When a surface Hf atom (bonded to 6 O, and to O of the adsorbate; 1.9 Å below the adsorbate-free surface's top heavy atom) beside intact adsorbed acetic acid on hydroxylated monoclinic (1̄11) HfO₂ with surface densities of 2.3 × 10¹⁴ cm⁻² terminal OH, 2.3 × 10¹⁴ cm⁻² bridging OH and 2.3 × 10¹⁴ cm⁻² H₂O (θ = 0.76 nm⁻²) is calculated with r²SCAN ΔSCF on r²SCAN+rVV10 geometries (remark: its lab check passed, but had no case like this; at best metastable, as a reacted form is lower; less sure for a transition metal in a compound), the Hf 4f7/2 binding energy shift relative to the substrate peak is 0.37 eV, the Hf 4f7/2 core-level shift excluding final-state screening, relative to the same line of the substrate is 0.24 eV and the core-hole screening contribution to the Hf 4f7/2 BE shift relative to the substrate signal is 0.13 eV.